With HSE06+D3, we obtain for ZnHgS2 (space group R3m) an atomic volume of 21.9 A^3/atom.

Calculations on Ba5SiI4 (space group I4/m) with r²SCAN yield an atomic volume of 43.0 A^3/atom.

Calculations on monoclinic VLaO4 (temperature: 300) with r²SCAN yield a lattice thermal conductivity along the most conductive direction at 300 K (r2SCAN) of 2.55 W/(m·K), an average lattice thermal conductivity κL at 300 K without isotope scattering (Boltzmann transport equation, r2SCAN) of 2.21 W/(m·K), a τ_4ph⁻¹/τ_tot⁻¹ for heat-carrying modes (r2SCAN-BTE, T = 300 K) of 8.4 %, a MFP below which phonons contribute 50% of κ_lat at 300 K (r²SCAN, BTE) of 10.8 nm, a lattice thermal conductivity along the a axis at 300 K from the Boltzmann transport equation with r2SCAN of 1.94 W/(m·K) and a component of the lattice thermal conductivity tensor along b at 300 K (DFT-r2SCAN, BTE) of 2.13 W/(m·K).

With r2SCAN+U, we obtain for V3Fe2AgO12 (space group P-1) a maximum atomic magnetic moment μ_max of 3.94 μ_B, a μ0M of 0.00 T and a ferromagnetic stabilization energy relative to the lowest competing magnetic order of -10 meV per magnetic atom.

With r²SCAN, we obtain for RhZr4Si (space group I422) a density of 7.04 g/cm^3, a signed distance to the hull of all other phases (positive above) of 28 meV/atom, a cohesive energy Ec of 6.16 eV atom⁻¹ and a DOS at the Fermi level of 0.74 per eV per atom.

With r2SCAN, from the optical spectrum, we obtain for Os2ZrSc (space group Fm-3m) an ωp,intra of 6.22 eV.

Calculations on NaLiGa2Si4O12 (space group C2) with HSE06 yield a lattice thermal conductivity along the a axis at 300 K from the Boltzmann transport equation with HSE06 of 2.56 W/(m·K), a b-axis lattice thermal conductivity at 300 K (HSE06, phonon BTE) of 2.90 W/(m·K), a phonon thermal conductivity along c at 300 K from Boltzmann transport calculations with the HSE06 hybrid functional of 4.24 W/(m·K), a phonon mean free path at 50% cumulative lattice thermal conductivity at 300 K (BTE, HSE06) of 14.8 nm, an isotropic average of κl at 300 K in the absence of isotopic disorder (HSE06 Boltzmann transport calculation) of 3.30 W/(m·K) and a four-phonon scattering fraction for heat-carrying phonons at 300 K (BTE, HSE06) of 15.5 %.

With Meep, on r2SCAN+rVV10, we obtain for Sn2ZnSb3 (space group P-4m2) an extinction ratio of the wire-grid polariser at a wavelength of 193 nm of 5.3 dB and a pass-axis transmittance of the wire grid at 193 nm of 27 %.